Simulation summary

CuGaI2Br2 (space group C2) by r2SCAN+rVV10 -> DOS effective mass m_d* of the conduction band 0.90 mₑ, effective DOS N_c (T = 300 K) 2.1e+19 per cm³, splitting between the lowest and second-lowest conduction bands 1.55 eV, hole effective mass m_h* 2.3 mₑ, valence-band density-of-states effective mass 3.3 mₑ, effective density of states at the valence band edge at 300 K 1.5e+20 per cm³
Sn2OF2 (space group P21/m) by r2SCAN+rVV10 -> DOS effective mass m_d* of the conduction band 1.2 mₑ, effective DOS N_c (T = 300 K) 3.3e+19 per cm³, splitting between the lowest and second-lowest conduction bands 0.00 eV, hole effective mass m_h* 1.1 mₑ, valence-band density-of-states effective mass 1.1 mₑ, effective density of states at the valence band edge at 300 K 2.9e+19 per cm³
ussingite (Na2AlSi3O8(OH)) by r2SCAN meta-GGA -> DOS effective mass m_d* of the conduction band 0.50 mₑ, effective DOS N_c (T = 300 K) 9e+18 per cm³, splitting between the lowest and second-lowest conduction bands 2.16 eV, hole effective mass m_h* 18 mₑ, valence-band density-of-states effective mass 18 mₑ, effective density of states at the valence band edge at 300 K 1.9e+21 per cm³
LiNi2O4 (space group #74) by r2SCAN+U -> DOS effective mass m_d* of the conduction band 3.9 mₑ, effective DOS N_c (T = 300 K) 1.9e+20 per cm³, ΔE to next CB (same spin) 0.00 eV, spin splitting between the conduction band edges 0.11 eV, hole effective mass m_h* 2.1 mₑ, valence-band density-of-states effective mass 1.6 mₑ
FrHS3 (space group P21) by r2SCAN+rVV10 -> DOS effective mass m_d* of the conduction band 1.2 mₑ, effective DOS N_c (T = 300 K) 3.1e+19 per cm³, splitting between the lowest and second-lowest conduction bands 0.67 eV, hole effective mass m_h* 3.3 mₑ, valence-band density-of-states effective mass 5.1 mₑ, effective density of states at the valence band edge at 300 K 2.9e+20 per cm³
AgZnRuF6 (space group #163) by r2SCAN meta-GGA -> DOS effective mass m_d* of the conduction band 8.6 mₑ, effective DOS N_c (T = 300 K) 6.3e+20 per cm³, ΔE to next CB (same spin) 1.25 eV, hole effective mass m_h* 22 mₑ, valence-band density-of-states effective mass 22 mₑ, effective density of states at the valence band edge at 300 K 2.6e+21 per cm³
C8H16Br4S4Sn (space group #63) by r2SCAN+rVV10 -> DOS effective mass m_d* of the conduction band 1.2 mₑ, effective DOS N_c (T = 300 K) 3.3e+19 per cm³, splitting between the lowest and second-lowest conduction bands 0.00 eV, hole effective mass m_h* 6.5 mₑ, valence-band density-of-states effective mass 8.0 mₑ, effective density of states at the valence band edge at 300 K 5.7e+20 per cm³
KGdTa2O7 (space group #123) by r2SCAN meta-GGA -> DOS effective mass m_d* of the conduction band 1.3 mₑ, effective DOS N_c (T = 300 K) 3.6e+19 per cm³, ΔE to next CB (same spin) 0.08 eV, hole effective mass m_h* 2.8 mₑ, valence-band density-of-states effective mass 5.8 mₑ, effective density of states at the valence band edge at 300 K 3.5e+20 per cm³
C10H8CaF4O6 (space group #15) by r2SCAN+rVV10 -> DOS effective mass m_d* of the conduction band 3.5 mₑ, effective DOS N_c (T = 300 K) 1.7e+20 per cm³, splitting between the lowest and second-lowest conduction bands 0.11 eV, valence-band density-of-states effective mass 18 mₑ, effective density of states at the valence band edge at 300 K 2e+21 per cm³, splitting of the top two valence bands 0.00 eV
CsAlW2O8 (cesium aluminum tungstate) (space group #164) by r2SCAN meta-GGA -> DOS effective mass m_d* of the conduction band 8.6 mₑ, effective DOS N_c (T = 300 K) 6.3e+20 per cm³, splitting between the lowest and second-lowest conduction bands 0.00 eV, hole effective mass m_h* 3.5 mₑ, valence-band density-of-states effective mass 6.3 mₑ, effective density of states at the valence band edge at 300 K 4e+20 per cm³
Rb2UAs2S6 (space group #12) by r2SCAN+rVV10 -> DOS effective mass m_d* of the conduction band 25 mₑ, effective DOS N_c (T = 300 K) 3.1e+21 per cm³, splitting between the lowest and second-lowest conduction bands 0.00 eV, hole effective mass m_h* 1.8 mₑ, valence-band density-of-states effective mass 3.1 mₑ, effective density of states at the valence band edge at 300 K 1.4e+20 per cm³
Ag3CuS2 (space group #166) by r2SCAN+rVV10 -> DOS effective mass m_d* of the conduction band 0.42 mₑ, effective DOS N_c (T = 300 K) 6.7e+18 per cm³, splitting between the lowest and second-lowest conduction bands 0.41 eV, hole effective mass m_h* 0.75 mₑ, valence-band density-of-states effective mass 2.2 mₑ, effective density of states at the valence band edge at 300 K 8.2e+19 per cm³
C16H14Br2N2O2 (space group #14) by r2SCAN+rVV10 -> DOS effective mass m_d* of the conduction band 3.8 mₑ, effective DOS N_c (T = 300 K) 1.9e+20 per cm³, splitting between the lowest and second-lowest conduction bands 0.00 eV, hole effective mass m_h* 5.6 mₑ, valence-band density-of-states effective mass 4.5 mₑ, effective density of states at the valence band edge at 300 K 2.4e+20 per cm³
CsZnP3O9 (space group #146) by r2SCAN meta-GGA -> DOS effective mass m_d* of the conduction band 0.51 mₑ, effective DOS N_c (T = 300 K) 9.2e+18 per cm³, splitting between the lowest and second-lowest conduction bands 2.14 eV, hole effective mass m_h* 6.9 mₑ, valence-band density-of-states effective mass 12 mₑ, effective density of states at the valence band edge at 300 K 1.1e+21 per cm³
CsCrSnS4 (space group Pm) by r2SCAN+rVV10 -> DOS effective mass m_d* of the conduction band 1.0 mₑ, effective DOS N_c (T = 300 K) 2.6e+19 per cm³, ΔE to next CB (same spin) 0.95 eV, hole effective mass m_h* 1.5 mₑ, valence-band density-of-states effective mass 3.6 mₑ, effective density of states at the valence band edge at 300 K 1.7e+20 per cm³
RbNbS3 (space group #36) by r2SCAN+rVV10 -> DOS effective mass m_d* of the conduction band 1.2 mₑ, effective DOS N_c (T = 300 K) 3.3e+19 per cm³, splitting between the lowest and second-lowest conduction bands 0.79 eV, hole effective mass m_h* 1.6 mₑ, valence-band density-of-states effective mass 1.8 mₑ, effective density of states at the valence band edge at 300 K 6e+19 per cm³